Within transition-state theory on rev-vdW-DF2//r2SCAN+rVV10, the reaction O-[C3H9Si]* + MoO2Cl2 → O-MoOCl2(O[C3H9Si])* at a full inhibitor layer of (dimethylamino)trimethylsilane (bound by SiMe3(NMe2) + H* → SiC3H9* + C2H7N; 2.5 per nm²) on (101) surface of α-cristobalite SiO2 with 4.9 single Si-OH groups per nm² (surface cell area 1.63 nm², p = 10 Pa) (remark: not checked against measurements; with estimated vibrations) is found to have a log k (base 10, k in s⁻¹) for the surface reaction from the adsorbed state at 400 °C of -3.2.
Within transition-state theory on rev-vdW-DF2//r2SCAN+rVV10, the reaction Mo(NtBu)2(NMe2)2 → Mo(NtBu)(NMe2)2* + NtBu* (Mo(NtBu)2(NMe2)2 = bis(tert-butylimido)bis(dimethylamido)molybdenum) at a full inhibitor layer of 3-hexyne (bound by hexyne → C6H9* + ½ H2; 3.4 per nm²), less one molecule per cell, on bare W(110) (1.48 nm² cell, gas at 10 Pa) (remark: not checked against measurements; from a constrained structure, not a true saddle; with estimated vibrations) is found to have a log k (base 10, k in s⁻¹) for the surface reaction from the adsorbed state at 250 °C of -38.7.
The reaction O-[C4H12NSi]* + Hf(NMe2)4 → O-Hf(NMe2)3* + [C4H12NSi]NMe2 (Hf(NMe2)4 = tetrakis(dimethylamido)hafnium) at a full inhibitor layer of bis(dimethylamino)dimethylsilane (bound by SiMe2(NMe2)2 + H* → SiC4H12N* + C2H7N; 2.0 per nm²), less one molecule per cell, on β-Si3N4(0001) surface terminated with 6.0 OH nm⁻² and 6.0 NH nm⁻² (surface cell area 1.50 nm², p = 10 Pa) was studied in transition-state theory on HSE06-D3(BJ)//r2SCAN+rVV10 (remark: not checked against measurements; a structure isn't fully relaxed; an upper limit; from a constrained structure, not a true saddle; the slab has a lower form; the true top may be higher; with estimated vibrations), where its log k (base 10, k in s⁻¹) for the surface reaction from the adsorbed state at 250 °C equals -7.7.
The reaction [C2H3O2]* + HfCp2Me2 → Me* + [C2H3O2]Hf(C5H5)2Me* (HfCp2Me2 = bis(cyclopentadienyl)dimethylhafnium) at a full inhibitor layer of acetic acid (bound by AcOH + OH* → C2H3O2* + H2O; 6.7 per nm²), less one molecule per cell, on amorphous HfO2 with 6.7 OH per nm² (1.19 nm² cell, gas at 10 Pa) was studied in transition-state theory on HSE06-D3(BJ)//r2SCAN+rVV10 (remark: not checked against measurements; an unconfirmed saddle; one patch of a glass that a learned potential made; with estimated vibrations), where its log k (base 10, k in s⁻¹) for the surface reaction from the adsorbed state at 250 °C equals -4.0.